Simulation summary

PdCu<sub>2</sub>Zn<sub>4</sub> in I4/mmm / r2SCAN / unscreened Drude plasma energy: 7.15 eV / lowest bare plasma energy over all polarisations: 6.99 eV / lowest plasmon energy ħω_pl: 12.61 eV / localized surface plasmon resonance quality factor −ε<sub>1</sub>/ε<sub>2</sub> at 633 nm: 3.2 / absorptance averaged over the solar spectrum in the opaque limit: 18 % / fraction of daylight transmitted by a 10-nm-thick film: 45 %
CeAg3Br2Cl6 in C2/m / r2SCAN+rVV10 / unscreened Drude plasma energy: 1.28 eV / lowest bare plasma energy over all polarisations: 1.05 eV / lowest plasmon energy ħω_pl: 15.51 eV / absorptance averaged over the solar spectrum in the opaque limit: 84 % / fraction of daylight transmitted by a 10-nm-thick film: 83 % / width of the energy range where the principal components of Re ε differ in sign: 0.08 eV
GeSbS in C2/m / r2SCAN+rVV10 / unscreened Drude plasma energy: 3.70 eV / lowest bare plasma energy over all polarisations: 1.05 eV / lowest plasmon energy ħω_pl: 17.04 eV / absorptance averaged over the solar spectrum in the opaque limit: 56 % / fraction of daylight transmitted by a 10-nm-thick film: 47 % / width of the energy range where the principal components of Re ε differ in sign: 1.73 eV
WRhIr2 in Ama2 / r2SCAN / unscreened Drude plasma energy: 4.54 eV / lowest bare plasma energy over all polarisations: 4.39 eV / absorptance averaged over the solar spectrum in the opaque limit: 39 % / fraction of daylight transmitted by a 10-nm-thick film: 9 % / width of the energy range where the principal components of Re ε differ in sign: 0.00 eV / mean imaginary part of the interband dielectric function from 800 to 2500 nm: 39
LaAgAl<sub>3</sub> in I-4m2 / r2SCAN / unscreened Drude plasma energy: 4.10 eV / lowest bare plasma energy over all polarisations: 3.52 eV / lowest plasmon energy ħω_pl: 13.03 eV / absorptance averaged over the solar spectrum in the opaque limit: 43 % / fraction of daylight transmitted by a 10-nm-thick film: 18 % / width of the energy range where the principal components of Re ε differ in sign: 0.00 eV
Sc<sub>3</sub>Al in P6<sub>3</sub>/mmc / r2SCAN / unscreened Drude plasma energy: 2.70 eV / lowest bare plasma energy over all polarisations: 2.64 eV / lowest plasmon energy ħω_pl: 13.57 eV / localized surface plasmon resonance quality factor −ε<sub>1</sub>/ε<sub>2</sub> at 633 nm: 0.22 / absorptance averaged over the solar spectrum in the opaque limit: 46 % / fraction of daylight transmitted by a 10-nm-thick film: 33 %
MgZrAu<sub>4</sub> in Cmmm / r2SCAN / unscreened Drude plasma energy: 4.38 eV / lowest bare plasma energy over all polarisations: 4.01 eV / lowest plasmon energy ħω_pl: 11.50 eV / absorptance averaged over the solar spectrum in the opaque limit: 49 % / fraction of daylight transmitted by a 10-nm-thick film: 22 % / width of the energy range where the principal components of Re ε differ in sign: 0.00 eV
Y2Zn3Ge in Fmmm / r2SCAN / unscreened Drude plasma energy: 3.56 eV / lowest bare plasma energy over all polarisations: 3.06 eV / lowest plasmon energy ħω_pl: 14.19 eV / localized surface plasmon resonance quality factor −ε<sub>1</sub>/ε<sub>2</sub> at 633 nm: 0.11 / absorptance averaged over the solar spectrum in the opaque limit: 46 % / fraction of daylight transmitted by a 10-nm-thick film: 35 %
Ti<sub>2</sub>CN in P4/mmm / r2SCAN / unscreened Drude plasma energy: 5.95 eV / lowest bare plasma energy over all polarisations: 5.82 eV / lowest plasmon energy ħω_pl: 12.26 eV / absorptance averaged over the solar spectrum in the opaque limit: 47 % / fraction of daylight transmitted by a 10-nm-thick film: 49 % / width of the energy range where the principal components of Re ε differ in sign: 0.00 eV
Sc<sub>8</sub>C<sub>4</sub>O in R-3m / r2SCAN / unscreened Drude plasma energy: 0.71 eV / lowest bare plasma energy over all polarisations: 0.63 eV / lowest plasmon energy ħω_pl: 12.36 eV / absorptance averaged over the solar spectrum in the opaque limit: 61 % / fraction of daylight transmitted by a 10-nm-thick film: 42 % / width of the energy range where the principal components of Re ε differ in sign: 0.00 eV
NiRuZnGe in Pmmm / r2SCAN / unscreened Drude plasma energy: 4.72 eV / lowest bare plasma energy over all polarisations: 3.94 eV / lowest plasmon energy ħω_pl: 19.64 eV / localized surface plasmon resonance quality factor −ε<sub>1</sub>/ε<sub>2</sub> at 633 nm: 0.09 / absorptance averaged over the solar spectrum in the opaque limit: 44 % / fraction of daylight transmitted by a 10-nm-thick film: 25 %
Ca5MgZn in P4/mmm / r2SCAN / unscreened Drude plasma energy: 2.95 eV / lowest bare plasma energy over all polarisations: 2.48 eV / lowest plasmon energy ħω_pl: 9.37 eV / localized surface plasmon resonance quality factor −ε<sub>1</sub>/ε<sub>2</sub> at 633 nm: 1.4 / absorptance averaged over the solar spectrum in the opaque limit: 33 % / fraction of daylight transmitted by a 10-nm-thick film: 53 %
YPd<sub>3</sub>S<sub>4</sub> in Pm-3n / r2SCAN / unscreened Drude plasma energy: 2.53 eV / lowest plasmon energy ħω_pl: 19.57 eV / absorptance averaged over the solar spectrum in the opaque limit: 62 % / fraction of daylight transmitted by a 10-nm-thick film: 35 % / mean imaginary part of the interband dielectric function from 800 to 2500 nm: 7.4
AgRuO<sub>3</sub> in Pmmm / r2SCAN / unscreened Drude plasma energy: 2.94 eV / lowest bare plasma energy over all polarisations: 2.64 eV / lowest plasmon energy ħω_pl: 9.84 eV / localized surface plasmon resonance quality factor −ε<sub>1</sub>/ε<sub>2</sub> at 633 nm: 0.43 / absorptance averaged over the solar spectrum in the opaque limit: 59 % / fraction of daylight transmitted by a 10-nm-thick film: 55 %
Rh<sub>6</sub>AuZn<sub>5</sub> in Immm / r2SCAN / unscreened Drude plasma energy: 4.39 eV / lowest bare plasma energy over all polarisations: 3.97 eV / lowest plasmon energy ħω_pl: 18.22 eV / localized surface plasmon resonance quality factor −ε<sub>1</sub>/ε<sub>2</sub> at 633 nm: 0.19 / absorptance averaged over the solar spectrum in the opaque limit: 34 % / fraction of daylight transmitted by a 10-nm-thick film: 26 %
V<sub>4</sub>FeGaC<sub>2</sub> in P-6m2 / r2SCAN / unscreened Drude plasma energy: 2.69 eV / lowest bare plasma energy over all polarisations: 1.64 eV / lowest plasmon energy ħω_pl: 13.33 eV / localized surface plasmon resonance quality factor −ε<sub>1</sub>/ε<sub>2</sub> at 633 nm: 0.00 / absorptance averaged over the solar spectrum in the opaque limit: 43 % / fraction of daylight transmitted by a 10-nm-thick film: 22 %